Relaxed structures from a DFT study of Mo((CH3)3CN)2Cl2 adsorbed on Mo(110) precovered with 9.1 NH per nm²

They can include metastable forms and reference structures, such as a clean host or a free molecule. Learned potentials proposed many of the starting structures, and made any amorphous part.

A slab (C8Cl2H34Mo101N18), relaxed in rev-vdW-DF2 with the first 50 atoms held:
163
Lattice="13.6343 0 0 -4.5448 12.8545 0 0 0 25" pbc="T T F"
Mo 0 0 6
Mo 2.727 0 6
Mo 5.454 0 6
Mo 8.181 0 6
Mo 10.907 0 6
Mo -0.909 2.571 6
Mo 1.818 2.571 6
Mo 4.545 2.571 6
Mo 7.272 2.571 6
Mo 9.998 2.571 6
Mo -1.818 5.142 6
Mo 0.909 5.142 6
Mo 3.636 5.142 6
Mo 6.363 5.142 6
Mo 9.089 5.142 6
Mo -2.727 7.713 6
Mo 0 7.713 6
Mo 2.727 7.713 6
Mo 5.454 7.713 6
Mo 8.181 7.713 6
Mo -3.636 10.284 6
Mo -0.909 10.284 6
Mo 1.818 10.284 6
Mo 4.545 10.284 6
Mo 7.272 10.284 6
Mo 0.909 1.286 8.226
Mo 3.636 1.286 8.226
Mo 6.363 1.286 8.226
Mo 9.089 1.286 8.226
Mo 11.816 1.286 8.226
Mo 0 3.856 8.226
Mo 2.727 3.856 8.226
Mo 5.454 3.856 8.226
Mo 8.181 3.856 8.226
Mo 10.907 3.856 8.226
Mo -0.909 6.427 8.226
Mo 1.818 6.427 8.226
Mo 4.545 6.427 8.226
Mo 7.272 6.427 8.226
Mo 9.999 6.427 8.226
Mo -1.818 8.998 8.226
Mo 0.909 8.998 8.226
Mo 3.636 8.998 8.226
Mo 6.363 8.998 8.226
Mo 9.089 8.998 8.226
Mo -2.727 11.569 8.226
Mo 0 11.569 8.226
Mo 2.727 11.569 8.226
Mo 5.454 11.569 8.226
Mo 8.181 11.569 8.226
Mo 8.156 0.053 10.439
Mo 10.007 2.526 10.449
Mo 12.743 2.466 10.431
Mo 7.304 2.596 10.442
Mo 0.946 5.145 10.445
Mo 11.838 5.058 10.436
Mo -2.699 7.638 10.442
Mo 2.722 7.784 10.425
Mo 7.28 10.24 10.442
Mo 1.79 10.37 10.419
Mo -1.787 12.814 10.442
Mo 9.114 12.754 10.422
Mo 5.462 0.06 10.463
Mo 1.875 2.544 10.489
Mo 4.528 2.628 10.489
Mo 6.372 5.146 10.46
Mo 9.101 5.115 10.459
Mo 3.652 5.173 10.467
Mo 0.028 7.717 10.45
Mo 5.463 7.713 10.466
Mo 8.186 7.685 10.459
Mo 10.016 10.199 10.453
Mo -0.882 10.275 10.461
Mo 4.522 10.314 10.479
Mo 6.338 12.824 10.463
Mo 1.05 0.816 12.642
Mo 6.45 1.335 12.586
Mo 0.133 3.448 12.634
Mo 3.544 9.134 12.577
Mo 5.395 11.648 12.58
Mo 11.902 1.225 12.703
Mo 8.352 3.797 12.709
Mo 11.049 3.752 12.691
Mo -0.765 6.009 12.662
Mo 10.113 6.279 12.745
Mo 7.347 6.424 12.734
Mo 4.539 6.613 12.658
Mo 1.767 6.712 12.662
Mo -1.706 8.56 12.687
Mo 6.361 9.063 12.733
Mo 0.838 9.309 12.659
Mo -2.617 11.125 12.687
Mo 8.203 11.451 12.735
Mo -0.097 11.953 12.694
Mo 3.617 1.694 12.808
Mo 5.554 3.99 12.785
Mo 2.668 4.207 12.752
Mo 9.154 8.838 12.758
Mo 9.184 1.271 12.93
Mo 2.675 11.584 12.873
N 1.69 2.5 13.684
N 0.916 5.091 13.747
N 0.042 7.659 13.705
N -0.864 10.253 13.71
N -1.802 12.83 13.718
N 13.185 0.221 13.948
N 5.802 5.701 13.944
N 4.804 8.252 13.896
N 6.63 10.758 13.938
N 12.345 2.802 13.964
N 4.071 3.372 14.015
N 11.451 5.338 13.982
N 8.664 5.462 13.953
N 10.494 7.903 14.006
N 7.642 8.085 13.98
N 9.532 10.487 13.98
H 1.741 2.526 14.713
Cl 6.905 3.164 14.741
H 0.025 7.657 14.735
H -0.869 10.292 14.742
H 0.863 5.118 14.776
H -1.777 12.827 14.751
Mo 7.211 0.492 14.871
H 4.877 8.132 14.911
H 2.519 8.663 14.9
N 2.646 11.416 14.927
H 13.292 0.195 14.968
N 9.038 1.154 14.957
H 12.422 2.806 14.986
H 4.178 3.273 15.033
H 11.485 5.281 15.007
H 8.674 5.376 14.975
H 5.842 5.694 14.971
H 10.501 7.831 15.03
H 7.667 8.042 15.006
H 9.548 10.445 15.006
H 6.657 10.776 14.963
H 10.402 3.391 15.355
H 0.984 9.323 15.545
H 11.636 0.987 15.598
H 4.756 10.027 15.565
C 2.049 9.158 15.768
Cl 5.092 0.824 16.031
C 2.704 10.498 16.093
C 9.656 1.549 16.249
C 9.931 3.061 16.289
C 10.961 0.769 16.433
H 8.993 3.621 16.413
H 6.223 12.541 16.43
C 4.182 10.283 16.463
H 2.116 8.469 16.627
H 4.612 11.198 16.89
H 10.588 3.3 17.142
H 0.876 11.129 17.116
H 4.281 9.478 17.21
H 7.738 1.715 17.32
C 1.952 11.045 17.32
H 11.447 1.04 17.384
C 8.723 1.23 17.431
H 8.579 0.149 17.552
H 2.302 12.035 17.629
H 2.097 10.352 18.164
H 9.17 1.607 18.365

A slab (C8Cl2H34Mo101N18), relaxed in rev-vdW-DF2 with the first 50 atoms held:
163
Lattice="13.6343 0 0 -4.5448 12.8545 0 0 0 25" pbc="T T F"
Mo 0 0 6
Mo 2.727 0 6
Mo 5.454 0 6
Mo 8.181 0 6
Mo 10.907 0 6
Mo -0.909 2.571 6
Mo 1.818 2.571 6
Mo 4.545 2.571 6
Mo 7.272 2.571 6
Mo 9.998 2.571 6
Mo -1.818 5.142 6
Mo 0.909 5.142 6
Mo 3.636 5.142 6
Mo 6.363 5.142 6
Mo 9.089 5.142 6
Mo -2.727 7.713 6
Mo 0 7.713 6
Mo 2.727 7.713 6
Mo 5.454 7.713 6
Mo 8.181 7.713 6
Mo -3.636 10.284 6
Mo -0.909 10.284 6
Mo 1.818 10.284 6
Mo 4.545 10.284 6
Mo 7.272 10.284 6
Mo 0.909 1.286 8.226
Mo 3.636 1.286 8.226
Mo 6.363 1.286 8.226
Mo 9.089 1.286 8.226
Mo 11.816 1.286 8.226
Mo 0 3.856 8.226
Mo 2.727 3.856 8.226
Mo 5.454 3.856 8.226
Mo 8.181 3.856 8.226
Mo 10.907 3.856 8.226
Mo -0.909 6.427 8.226
Mo 1.818 6.427 8.226
Mo 4.545 6.427 8.226
Mo 7.272 6.427 8.226
Mo 9.999 6.427 8.226
Mo -1.818 8.998 8.226
Mo 0.909 8.998 8.226
Mo 3.636 8.998 8.226
Mo 6.363 8.998 8.226
Mo 9.089 8.998 8.226
Mo -2.727 11.569 8.226
Mo 0 11.569 8.226
Mo 2.727 11.569 8.226
Mo 5.454 11.569 8.226
Mo 8.181 11.569 8.226
Mo 5.49 0.027 10.434
Mo 8.171 0.031 10.422
Mo 10.006 2.525 10.436
Mo 4.575 2.629 10.426
Mo 7.323 2.592 10.431
Mo 0.945 5.127 10.444
Mo 11.801 5.071 10.397
Mo 0.005 7.728 10.419
Mo 10.918 7.66 10.438
Mo 1.787 10.338 10.428
Mo -1.77 12.827 10.447
Mo -0.877 2.495 10.471
Mo 1.881 2.536 10.472
Mo 9.079 5.129 10.452
Mo 3.66 5.155 10.466
Mo 6.366 5.152 10.482
Mo 2.712 7.737 10.469
Mo 5.467 7.708 10.452
Mo 8.177 7.702 10.473
Mo -3.614 10.23 10.476
Mo -0.879 10.279 10.464
Mo 4.516 10.301 10.484
Mo 7.29 10.257 10.455
Mo -4.48 12.788 10.482
Mo 6.36 12.825 10.47
Mo 6.537 1.27 12.574
Mo 3.898 1.492 12.633
Mo 0.062 3.66 12.633
Mo -0.903 6.085 12.586
Mo 1.666 6.505 12.605
Mo 3.534 9.08 12.575
Mo 5.407 11.639 12.575
Mo 1.171 1.089 12.706
Mo 11.915 1.264 12.689
Mo 8.354 3.786 12.719
Mo 10.978 3.786 12.67
Mo 10.053 6.321 12.74
Mo 7.309 6.414 12.742
Mo 4.49 6.494 12.734
Mo -1.744 8.589 12.697
Mo 6.318 9.029 12.74
Mo 0.839 9.186 12.673
Mo -2.6 11.201 12.698
Mo 8.233 11.521 12.748
Mo -0.041 11.842 12.671
Mo 2.746 3.946 12.753
Mo 5.6 3.904 12.792
Mo 9.136 8.883 12.767
Mo 9.212 1.257 12.913
Mo 2.683 11.515 12.876
N 2.762 0.054 13.73
N 0.039 7.545 13.736
N -0.875 10.226 13.743
N 13.256 0.321 13.912
N 1.379 2.86 13.918
N 12.287 2.863 13.912
N 2.955 5.671 13.95
N 4.777 8.199 13.912
N 6.648 10.756 13.91
N 4.116 3.038 13.97
N 11.398 5.371 13.967
N 8.634 5.464 13.958
N 5.815 5.607 13.971
N 10.453 7.938 14.018
N 7.619 8.09 13.98
N 9.543 10.547 13.989
H 2.845 0.07 14.759
Cl 6.958 3.123 14.767
H -0.01 7.547 14.763
H 2.515 8.631 14.831
H -0.886 10.272 14.774
H 13.378 0.295 14.93
Mo 7.263 0.462 14.878
N 9.087 1.121 14.947
H 1.399 2.82 14.945
H 12.45 2.853 14.923
H 4.828 8.106 14.932
H 6.692 10.747 14.935
N 2.68 11.38 14.922
H 4.203 2.922 14.988
H 11.443 5.314 14.991
H 8.658 5.377 14.98
H 3.021 5.631 14.975
H 5.874 5.579 14.997
H 10.463 7.858 15.041
H 7.649 8.043 15.006
H 9.57 10.493 15.014
H 10.424 3.371 15.359
H 0.995 9.297 15.509
H 4.791 10 15.534
H 11.691 0.967 15.57
C 2.061 9.115 15.715
C 2.731 10.44 16.07
Cl 5.224 0.801 16.152
C 9.71 1.508 16.239
C 9.973 3.023 16.296
C 11.023 0.736 16.406
H 9.032 3.572 16.446
C 4.209 10.216 16.437
H 6.291 12.507 16.397
H 2.128 8.4 16.553
H 4.631 11.116 16.904
H 10.642 3.255 17.141
H 0.914 11.065 17.119
H 4.309 9.383 17.154
H 7.806 1.656 17.338
C 1.989 10.959 17.315
H 11.514 1.002 17.356
C 8.79 1.166 17.426
H 8.644 0.084 17.527
H 2.356 11.934 17.652
H 2.129 10.237 18.135
H 9.251 1.524 18.36

A slab (C8Cl2H34Mo101N18), relaxed in rev-vdW-DF2 with the first 50 atoms held:
163
Lattice="13.6343 0 0 -4.5448 12.8545 0 0 0 25" pbc="T T F"
Mo 0 0 6
Mo 2.727 0 6
Mo 5.454 0 6
Mo 8.181 0 6
Mo 10.907 0 6
Mo -0.909 2.571 6
Mo 1.818 2.571 6
Mo 4.545 2.571 6
Mo 7.272 2.571 6
Mo 9.998 2.571 6
Mo -1.818 5.142 6
Mo 0.909 5.142 6
Mo 3.636 5.142 6
Mo 6.363 5.142 6
Mo 9.089 5.142 6
Mo -2.727 7.713 6
Mo 0 7.713 6
Mo 2.727 7.713 6
Mo 5.454 7.713 6
Mo 8.181 7.713 6
Mo -3.636 10.284 6
Mo -0.909 10.284 6
Mo 1.818 10.284 6
Mo 4.545 10.284 6
Mo 7.272 10.284 6
Mo 0.909 1.286 8.226
Mo 3.636 1.286 8.226
Mo 6.363 1.286 8.226
Mo 9.089 1.286 8.226
Mo 11.816 1.286 8.226
Mo 0 3.856 8.226
Mo 2.727 3.856 8.226
Mo 5.454 3.856 8.226
Mo 8.181 3.856 8.226
Mo 10.907 3.856 8.226
Mo -0.909 6.427 8.226
Mo 1.818 6.427 8.226
Mo 4.545 6.427 8.226
Mo 7.272 6.427 8.226
Mo 9.999 6.427 8.226
Mo -1.818 8.998 8.226
Mo 0.909 8.998 8.226
Mo 3.636 8.998 8.226
Mo 6.363 8.998 8.226
Mo 9.089 8.998 8.226
Mo -2.727 11.569 8.226
Mo 0 11.569 8.226
Mo 2.727 11.569 8.226
Mo 5.454 11.569 8.226
Mo 8.181 11.569 8.226
Mo 8.156 0.049 10.433
Mo 5.46 0.058 10.447
Mo 12.732 2.461 10.419
Mo 7.311 2.593 10.433
Mo 6.378 5.147 10.442
Mo 9.105 5.118 10.447
Mo 11.838 5.058 10.427
Mo -2.696 7.646 10.434
Mo 0.025 7.722 10.444
Mo 5.468 7.721 10.426
Mo 7.282 10.251 10.438
Mo 1.79 10.364 10.428
Mo -1.792 12.818 10.44
Mo 9.108 12.756 10.429
Mo 1.862 2.531 10.465
Mo 9.998 2.532 10.452
Mo 4.531 2.641 10.483
Mo 0.957 5.13 10.474
Mo 3.638 5.173 10.522
Mo 8.184 7.685 10.472
Mo 2.742 7.766 10.463
Mo 10.014 10.204 10.45
Mo -0.879 10.279 10.461
Mo 4.52 10.322 10.484
Mo 6.334 12.826 10.466
Mo 1.04 0.841 12.642
Mo 6.438 1.323 12.559
Mo 0.115 3.435 12.617
Mo -0.788 6.041 12.635
Mo 3.577 9.116 12.57
Mo 5.392 11.66 12.581
Mo 11.885 1.232 12.707
Mo 11.039 3.77 12.679
Mo 5.581 3.946 12.738
Mo 8.306 3.859 12.712
Mo 10.11 6.309 12.731
Mo 4.654 6.514 12.7
Mo 7.353 6.468 12.671
Mo 1.734 6.762 12.717
Mo -1.708 8.588 12.681
Mo 6.357 9.063 12.732
Mo 0.848 9.319 12.687
Mo -2.618 11.145 12.686
Mo 8.196 11.464 12.74
Mo -0.098 11.965 12.688
Mo 3.584 1.692 12.776
Mo 9.175 8.876 12.75
Mo 9.156 1.303 12.92
Mo 2.662 4.281 12.915
Mo 2.682 11.587 12.877
N 1.688 2.534 13.708
N 0.785 5.078 13.709
N 0.003 7.677 13.732
N -0.864 10.274 13.711
N -1.803 12.846 13.718
N 13.178 0.237 13.949
N 8.64 5.518 13.934
N 4.848 8.219 13.893
N 6.629 10.761 13.933
N 12.325 2.817 13.956
N 4.125 3.33 13.979
N 11.433 5.358 13.968
N 3.196 5.979 14.023
N 10.496 7.927 14.001
N 7.644 8.079 13.953
N 9.532 10.51 13.989
H 1.708 2.502 14.739
H 0.788 5.117 14.74
H -0.879 10.312 14.743
H 2.77 0.004 14.751
Cl 6.884 3.354 14.794
H -0.043 7.68 14.762
Mo 7.165 0.577 14.872
N 8.992 1.235 14.946
H 4.848 8.129 14.915
H 2.503 8.75 14.883
N 2.622 11.497 14.924
H 13.286 0.211 14.97
H 12.408 2.834 14.978
H 4.279 3.2 14.987
H 11.467 5.323 14.994
H 8.637 5.458 14.958
H 3.284 5.997 15.047
H 10.504 7.855 15.025
H 7.694 8.002 14.976
H 9.551 10.473 15.016
H 6.654 10.76 14.958
H 10.388 3.445 15.318
H 0.967 9.401 15.538
H 4.725 10.075 15.538
H 11.595 1.02 15.566
C 2.034 9.239 15.757
Cl 5.088 0.92 16.075
C 2.689 10.577 16.089
C 9.629 1.62 16.233
C 9.934 3.127 16.265
C 10.921 0.817 16.406
H 9.011 3.705 16.412
C 4.168 10.355 16.44
H 6.165 12.593 16.407
H 2.104 8.544 16.61
H 4.612 11.275 16.843
H 10.618 3.353 17.1
H 0.87 11.206 17.128
H 4.272 9.564 17.201
H 7.721 1.817 17.315
C 1.946 11.116 17.324
H 11.419 1.08 17.354
C 8.701 1.324 17.425
H 8.548 0.246 17.561
H 2.303 12.102 17.639
H 2.094 10.415 18.161
H 9.16 1.71 18.35

A slab (C8Cl2H34Mo101N18), relaxed in rev-vdW-DF2 with the first 50 atoms held:
163
Lattice="13.6343 0 0 -4.5448 12.8545 0 0 0 25" pbc="T T F"
Mo 0 0 6
Mo 2.727 0 6
Mo 5.454 0 6
Mo 8.181 0 6
Mo 10.907 0 6
Mo -0.909 2.571 6
Mo 1.818 2.571 6
Mo 4.545 2.571 6
Mo 7.272 2.571 6
Mo 9.998 2.571 6
Mo -1.818 5.142 6
Mo 0.909 5.142 6
Mo 3.636 5.142 6
Mo 6.363 5.142 6
Mo 9.089 5.142 6
Mo -2.727 7.713 6
Mo 0 7.713 6
Mo 2.727 7.713 6
Mo 5.454 7.713 6
Mo 8.181 7.713 6
Mo -3.636 10.284 6
Mo -0.909 10.284 6
Mo 1.818 10.284 6
Mo 4.545 10.284 6
Mo 7.272 10.284 6
Mo 0.909 1.286 8.226
Mo 3.636 1.286 8.226
Mo 6.363 1.286 8.226
Mo 9.089 1.286 8.226
Mo 11.816 1.286 8.226
Mo 0 3.856 8.226
Mo 2.727 3.856 8.226
Mo 5.454 3.856 8.226
Mo 8.181 3.856 8.226
Mo 10.907 3.856 8.226
Mo -0.909 6.427 8.226
Mo 1.818 6.427 8.226
Mo 4.545 6.427 8.226
Mo 7.272 6.427 8.226
Mo 9.999 6.427 8.226
Mo -1.818 8.998 8.226
Mo 0.909 8.998 8.226
Mo 3.636 8.998 8.226
Mo 6.363 8.998 8.226
Mo 9.089 8.998 8.226
Mo -2.727 11.569 8.226
Mo 0 11.569 8.226
Mo 2.727 11.569 8.226
Mo 5.454 11.569 8.226
Mo 8.181 11.569 8.226
Mo 8.123 0.042 10.441
Mo 1.877 2.523 10.44
Mo 4.571 2.542 10.424
Mo 10.019 2.545 10.443
Mo 7.325 2.56 10.443
Mo 3.708 5.139 10.441
Mo 6.426 5.19 10.406
Mo -2.708 7.687 10.441
Mo 0.036 7.701 10.449
Mo 2.764 7.712 10.438
Mo 5.48 7.736 10.447
Mo 1.795 10.313 10.422
Mo 7.257 10.275 10.45
Mo -1.794 12.817 10.448
Mo 9.064 12.803 10.406
Mo 10.852 -0.001 10.476
Mo -0.884 2.522 10.479
Mo -1.765 5.114 10.456
Mo 0.979 5.096 10.479
Mo 9.132 5.135 10.453
Mo 8.191 7.733 10.455
Mo -0.902 10.268 10.467
Mo 4.503 10.312 10.494
Mo 9.995 10.26 10.464
Mo 0.913 12.845 10.497
Mo 0.908 1 12.605
Mo 6.32 1.437 12.635
Mo 5.811 4.049 12.583
Mo 0.957 8.847 12.588
Mo 3.506 9.011 12.598
Mo 5.297 11.667 12.585
Mo 11.836 1.355 12.705
Mo 0.294 3.665 12.718
Mo 3.131 3.825 12.659
Mo 8.425 3.888 12.652
Mo 11.104 3.903 12.663
Mo -0.774 6.287 12.727
Mo 1.895 6.266 12.687
Mo 10.126 6.432 12.742
Mo 4.599 6.472 12.745
Mo 7.389 6.481 12.741
Mo -1.766 8.853 12.735
Mo 9.076 8.933 12.75
Mo -2.797 11.394 12.658
Mo -0.042 11.463 12.746
Mo 8.056 11.543 12.729
Mo 3.458 1.158 12.755
Mo 6.283 9.041 12.76
Mo 2.624 11.545 12.869
Mo 9.078 1.375 12.959
N 4.693 2.648 13.631
N 1.834 2.52 13.778
N 13.127 0.318 13.923
N 12.382 2.947 13.919
N 0.547 5.313 13.944
N 8.698 5.465 13.944
N -0.367 7.947 13.93
N -1.465 10.504 13.926
N 9.406 10.622 13.937
N 6.531 10.781 13.935
N 3.239 5.466 13.975
N 11.432 5.474 13.97
N 5.978 5.553 13.97
N 7.614 8.13 14.005
N 10.418 8.052 13.998
N 4.776 8.175 13.951
H 4.736 2.664 14.662
H 1.859 2.491 14.808
Cl 4.311 0.041 14.916
H 13.269 0.259 14.937
Mo 7.193 0.676 14.916
H 12.452 2.962 14.943
N 2.624 11.584 14.879
N 8.994 1.283 15.039
H 0.65 5.298 14.966
H 3.246 5.407 15.001
H 8.771 5.412 14.965
H 11.508 5.406 14.99
H 6.035 5.461 14.991
H -0.299 7.893 14.953
H 10.48 8.019 15.022
H 4.806 8.077 14.972
H 7.654 8.099 15.031
H -1.432 10.541 14.951
H 9.502 10.577 14.958
H 6.56 10.773 14.961
H 2.313 8.825 15.134
H 11.615 1.177 15.313
H 10.347 3.532 15.359
H 0.828 9.674 15.635
H 4.575 9.943 15.606
C 1.867 9.454 15.923
C 2.638 10.759 16.113
C 11.108 0.963 16.255
C 9.748 1.653 16.276
Cl 6.232 2.417 16.298
C 9.899 3.181 16.298
H 6.444 12.725 16.328
H 8.906 3.645 16.405
C 4.102 10.444 16.459
H 4.664 11.366 16.657
H 1.862 8.882 16.867
H 11.732 1.302 17.099
H 10.526 3.493 17.15
H 0.886 11.629 17.093
H 4.162 9.796 17.348
C 1.964 11.519 17.274
H 2.385 12.524 17.42
C 9.072 1.237 17.597
H 8.965 0.148 17.671
H 8.095 1.709 17.739
H 2.105 10.965 18.216
H 9.726 1.553 18.425

A slab (C8Cl2H34Mo101N18), relaxed in rev-vdW-DF2 with the first 50 atoms held:
163
Lattice="13.6343 0 0 -4.5448 12.8545 0 0 0 25" pbc="T T F"
Mo 0 0 6
Mo 2.727 0 6
Mo 5.454 0 6
Mo 8.181 0 6
Mo 10.907 0 6
Mo -0.909 2.571 6
Mo 1.818 2.571 6
Mo 4.545 2.571 6
Mo 7.272 2.571 6
Mo 9.998 2.571 6
Mo -1.818 5.142 6
Mo 0.909 5.142 6
Mo 3.636 5.142 6
Mo 6.363 5.142 6
Mo 9.089 5.142 6
Mo -2.727 7.713 6
Mo 0 7.713 6
Mo 2.727 7.713 6
Mo 5.454 7.713 6
Mo 8.181 7.713 6
Mo -3.636 10.284 6
Mo -0.909 10.284 6
Mo 1.818 10.284 6
Mo 4.545 10.284 6
Mo 7.272 10.284 6
Mo 0.909 1.286 8.226
Mo 3.636 1.286 8.226
Mo 6.363 1.286 8.226
Mo 9.089 1.286 8.226
Mo 11.816 1.286 8.226
Mo 0 3.856 8.226
Mo 2.727 3.856 8.226
Mo 5.454 3.856 8.226
Mo 8.181 3.856 8.226
Mo 10.907 3.856 8.226
Mo -0.909 6.427 8.226
Mo 1.818 6.427 8.226
Mo 4.545 6.427 8.226
Mo 7.272 6.427 8.226
Mo 9.999 6.427 8.226
Mo -1.818 8.998 8.226
Mo 0.909 8.998 8.226
Mo 3.636 8.998 8.226
Mo 6.363 8.998 8.226
Mo 9.089 8.998 8.226
Mo -2.727 11.569 8.226
Mo 0 11.569 8.226
Mo 2.727 11.569 8.226
Mo 5.454 11.569 8.226
Mo 8.181 11.569 8.226
Mo 8.172 0.008 10.443
Mo 7.277 2.532 10.44
Mo 12.714 2.542 10.399
Mo 9.985 2.563 10.402
Mo -3.565 10.292 10.425
Mo -0.851 10.297 10.417
Mo 1.896 10.306 10.415
Mo 4.61 10.317 10.431
Mo 7.353 10.295 10.434
Mo -4.51 12.824 10.402
Mo 0.94 12.829 10.442
Mo 10.912 0.013 10.457
Mo 1.808 2.53 10.464
Mo 4.529 2.555 10.451
Mo 0.865 5.14 10.516
Mo 3.602 5.134 10.528
Mo 6.314 5.146 10.502
Mo 9.031 5.133 10.489
Mo 11.766 5.154 10.471
Mo -2.717 7.695 10.459
Mo 0.034 7.708 10.475
Mo 2.788 7.713 10.466
Mo 5.504 7.697 10.455
Mo 8.206 7.696 10.468
Mo -1.78 12.843 10.456
Mo 0.889 1.282 12.638
Mo 11.859 1.282 12.551
Mo 8.134 3.74 12.611
Mo 10.889 3.776 12.572
Mo 1.228 9.005 12.57
Mo 3.907 9.023 12.597
Mo -1.502 9.074 12.63
Mo 6.624 9.084 12.635
Mo 9.403 9.095 12.642
Mo 5.469 11.598 12.569
Mo 6.479 1.147 12.653
Mo 2.624 3.721 12.726
Mo 5.431 3.661 12.69
Mo -0.137 3.817 12.659
Mo 0.217 11.461 12.708
Mo -2.64 11.582 12.738
Mo 8.205 11.575 12.676
Mo 3.705 1.157 12.766
Mo 9.204 1.309 12.821
Mo 1.27 6.311 12.939
Mo 3.992 6.291 12.937
Mo -1.442 6.415 12.911
Mo 6.714 6.361 12.923
Mo 9.436 6.431 12.897
Mo 2.883 11.47 12.929
N 2.602 7.805 13.672
N 5.302 7.836 13.706
N -0.118 7.86 13.713
N 8.027 7.889 13.735
N 10.774 7.891 13.766
N 3.974 2.834 13.939
N 1.101 2.866 13.931
N 10.79 5.263 13.92
N -1.243 10.625 13.945
N 6.747 10.74 13.918
N 2.154 0.377 13.951
N 5.407 5.226 14.018
N 8.11 5.236 13.973
N 9.543 10.717 13.965
N -0.151 5.284 14.066
N 2.634 5.261 14.084
Cl 5.013 0.213 14.68
H 12.388 1.51 14.701
H 2.624 7.806 14.702
H 5.331 7.837 14.737
H -0.107 7.89 14.743
N 9.62 1.16 14.848
H 8.049 7.916 14.766
H 10.772 7.96 14.796
Mo 7.776 0.641 14.892
H 10.788 5.188 14.942
H 6.763 10.69 14.945
N 2.985 11.557 14.946
H 2.199 0.411 14.976
H 4.059 2.821 14.964
H 1.176 2.855 14.956
H 5.402 5.021 15.026
H 8.091 5.004 14.975
H -1.183 10.641 14.97
H 9.544 10.685 14.993
H -0.068 5.121 15.078
H 2.667 5.08 15.097
H 1.441 9.417 15.124
H 7.455 12.699 15.312
H 11.163 3.398 15.395
H 4.112 9.205 15.511
C 11.984 0.914 15.557
C 10.588 1.397 15.94
C 1.491 9.936 16.088
C 10.665 2.902 16.237
H 0.609 10.588 16.16
C 2.776 10.771 16.185
Cl 6.954 2.418 16.291
H 12.704 1.098 16.374
H 9.66 3.324 16.377
C 3.989 9.854 16.389
H 4.909 10.448 16.492
H 1.447 9.2 16.909
H 5.532 12.442 17.039
H 11.26 3.077 17.149
C 10.163 0.668 17.22
H 3.871 9.229 17.29
H 1.765 12.376 17.282
C 2.603 11.677 17.419
H 9.203 1.059 17.585
H 3.505 12.252 17.646
H 10.915 0.824 18.01
H 2.38 11.053 18.3

A slab (H16Mo100N16), relaxed in rev-vdW-DF2 with the first 50 atoms held:
132
Lattice="13.6343 0 0 -4.5448 12.8545 0 0 0 25" pbc="T T F"
Mo 0 0 6
Mo 2.727 0 6
Mo 5.454 0 6
Mo 8.181 0 6
Mo 10.907 0 6
Mo -0.909 2.571 6
Mo 1.818 2.571 6
Mo 4.545 2.571 6
Mo 7.272 2.571 6
Mo 9.998 2.571 6
Mo -1.818 5.142 6
Mo 0.909 5.142 6
Mo 3.636 5.142 6
Mo 6.363 5.142 6
Mo 9.089 5.142 6
Mo -2.727 7.713 6
Mo 0 7.713 6
Mo 2.727 7.713 6
Mo 5.454 7.713 6
Mo 8.181 7.713 6
Mo -3.636 10.284 6
Mo -0.909 10.284 6
Mo 1.818 10.284 6
Mo 4.545 10.284 6
Mo 7.272 10.284 6
Mo 0.909 1.286 8.226
Mo 3.636 1.286 8.226
Mo 6.363 1.286 8.226
Mo 9.089 1.286 8.226
Mo 11.816 1.286 8.226
Mo 0 3.856 8.226
Mo 2.727 3.856 8.226
Mo 5.454 3.856 8.226
Mo 8.181 3.856 8.226
Mo 10.907 3.856 8.226
Mo -0.909 6.427 8.226
Mo 1.818 6.427 8.226
Mo 4.545 6.427 8.226
Mo 7.272 6.427 8.226
Mo 9.999 6.427 8.226
Mo -1.818 8.998 8.226
Mo 0.909 8.998 8.226
Mo 3.636 8.998 8.226
Mo 6.363 8.998 8.226
Mo 9.089 8.998 8.226
Mo -2.727 11.569 8.226
Mo 0 11.569 8.226
Mo 2.727 11.569 8.226
Mo 5.454 11.569 8.226
Mo 8.181 11.569 8.226
Mo 5.463 0.047 10.424
Mo 8.178 0.009 10.408
Mo 10.01 2.528 10.416
Mo 4.569 2.623 10.431
Mo 7.288 2.577 10.427
Mo 11.801 5.074 10.412
Mo 0.007 7.722 10.42
Mo 10.912 7.655 10.447
Mo 1.79 10.342 10.423
Mo 6.393 12.802 10.443
Mo -0.875 2.5 10.485
Mo 1.875 2.54 10.485
Mo 0.95 5.122 10.465
Mo 9.072 5.116 10.459
Mo 3.656 5.165 10.476
Mo 6.37 5.159 10.464
Mo 2.712 7.747 10.495
Mo 5.463 7.714 10.467
Mo 8.179 7.701 10.476
Mo -3.613 10.228 10.484
Mo -0.885 10.275 10.463
Mo 4.546 10.288 10.473
Mo 7.293 10.252 10.467
Mo -4.485 12.791 10.49
Mo -1.777 12.825 10.452
Mo 6.54 1.297 12.579
Mo 9.169 1.323 12.56
Mo 3.915 1.452 12.64
Mo -0.893 6.091 12.611
Mo 1.679 6.504 12.633
Mo 3.511 9.14 12.612
Mo 2.713 11.616 12.573
Mo 5.396 11.674 12.6
Mo 1.17 1.085 12.733
Mo 11.893 1.256 12.697
Mo 0.06 3.656 12.668
Mo 8.333 3.82 12.679
Mo 10.967 3.792 12.7
Mo 5.635 3.891 12.706
Mo -1.735 8.588 12.707
Mo 0.842 9.195 12.687
Mo -2.595 11.204 12.715
Mo -0.013 11.8 12.691
Mo 2.787 3.918 12.77
Mo 10.057 6.33 12.758
Mo 7.304 6.413 12.766
Mo 4.5 6.493 12.761
Mo 9.127 8.884 12.781
Mo 6.306 9.037 12.756
Mo 8.223 11.523 12.769
N 2.767 0.045 13.764
N 0.066 7.559 13.769
N -0.874 10.215 13.781
N 13.224 0.331 13.937
N 12.256 2.843 13.94
N 1.399 2.856 13.941
N 4.736 8.231 13.944
N 6.623 10.77 13.932
N 4.241 2.984 13.985
N 8.615 5.4 13.984
N 11.397 5.366 13.986
N 5.842 5.526 13.975
N 2.973 5.642 13.961
N 10.451 7.944 14.034
N 7.611 8.088 13.997
N 9.544 10.549 13.999
H 2.794 0.046 14.794
H 0.015 7.577 14.797
H -0.889 10.231 14.812
H 13.266 0.346 14.963
H 1.411 2.814 14.968
H 12.396 2.814 14.955
H 4.296 2.985 15.011
H 11.444 5.291 15.008
H 8.672 5.354 15.007
H 5.891 5.48 15
H 3.035 5.617 14.986
H 7.647 8.044 15.023
H 4.775 8.22 14.97
H 9.581 10.49 15.023
H 6.632 10.751 14.958
H 10.464 7.884 15.059
